Simulation summary

## heavily doped InP (F-43m) with 1.56% substitution of In by Pb ([Pb] = 3.1×10²⁰ cm⁻³), periodic dopants (q = 0), undoped r2SCAN+rVV10 cell
DFT (r2SCAN) results
remark: not checked against measurements
mean linear strain ε_lin if the fixed-cell constraint were released: 0.126 %
Δa/a per unit doping concentration: 4.12 Å^3
theoretical shift in band-gap energy when only the dopants' lattice strain is included: -0.022 eV

## SiGe:Zn (F-43m, N_Zn = 7.3×10²⁰ cm⁻³, 3.12% of Ge sites), ordered alloy, periodic array of neutral dopants, at the undoped r2SCAN lattice
DFT (r2SCAN) results
remark: not checked against measurements
mean linear strain ε_lin if the fixed-cell constraint were released: -0.017 %
Δa/a per unit doping concentration: -0.23 Å^3
theoretical shift in band-gap energy when only the dopants' lattice strain is included: -0.001 eV

## Mo-site-doped 2H-MoSe2 (P63/mmc) with an atomic ratio Zr/(Mo + Zr) of 4.17% (6.7×10²⁰ cm⁻³), bulk layered crystal, periodic array of neutral dopants, at the undoped r2SCAN+rVV10 lattice
r2SCAN+rVV10 results
remark: not checked against measurements; rough, as the carriers share unlike valleys
mean linear strain ε_lin if the fixed-cell constraint were released: 0.156 %
relative change in lattice parameter c on relaxing the cell: -0.856 %
fractional change in lattice spacing normal to c if the supercell were relaxed: 0.662 %
Δa/a per unit doping concentration: 2.33 Å^3
theoretical shift in band-gap energy when only the dopants' lattice strain is included: -0.054 eV

## W-site-doped 2H-WSe2 (P63/mmc) with an atomic ratio Tc/(W + Tc) of 4.17% (6.7×10²⁰ cm⁻³), bulk layered crystal, periodic array of neutral dopants, at the undoped r2SCAN+rVV10 lattice, site symmetry mm2
r2SCAN+rVV10 results
remark: not checked against measurements; another form is close in energy, and other methods may prefer it
mean linear strain ε_lin if the fixed-cell constraint were released: -0.001 %
relative change in lattice parameter c on relaxing the cell: -0.068 %
fractional change in lattice spacing normal to c if the supercell were relaxed: 0.033 %
Δa/a per unit doping concentration: -0.01 Å^3
theoretical shift in band-gap energy when only the dopants' lattice strain is included: -0.004 eV

## substitutionally Al-doped w-CdS (P6_3mc), Al on 6.25% of the Cd sites, 1.2×10²¹ cm⁻³, periodic array of neutral dopants, at the undoped r2SCAN+rVV10 lattice
DFT (r2SCAN) results
remark: not checked against measurements
mean linear strain ε_lin if the fixed-cell constraint were released: -0.163 %
relative change in lattice parameter c on relaxing the cell: 0.010 %
fractional change in lattice spacing normal to c if the supercell were relaxed: -0.250 %
Δa/a per unit doping concentration: -1.31 Å^3
theoretical shift in band-gap energy when only the dopants' lattice strain is included: 0.007 eV

## hexagonal GaN (P63mc) in which Hg substitutes for 1.39% of the Ga (dopant concentration 6.1×10²⁰ cm⁻³), periodic array of neutral dopants, at the undoped r2SCAN lattice
DFT (r2SCAN) results
remark: not checked against measurements
mean linear strain ε_lin if the fixed-cell constraint were released: 0.198 %
relative change in lattice parameter c on relaxing the cell: 0.285 %
fractional change in lattice spacing normal to c if the supercell were relaxed: 0.155 %
Δa/a per unit doping concentration: 3.25 Å^3
theoretical shift in band-gap energy when only the dopants' lattice strain is included: -0.044 eV

## cubic BN (F-43m) doped with Si on 1.56% of the B sites (1.3×10²¹ cm⁻³), periodic array of neutral dopants, at the undoped r2SCAN lattice
DFT (r2SCAN) results
remark: not checked against measurements
mean linear strain ε_lin if the fixed-cell constraint were released: 0.325 %
Δa/a per unit doping concentration: 2.45 Å^3
theoretical shift in band-gap energy when only the dopants' lattice strain is included: -0.013 eV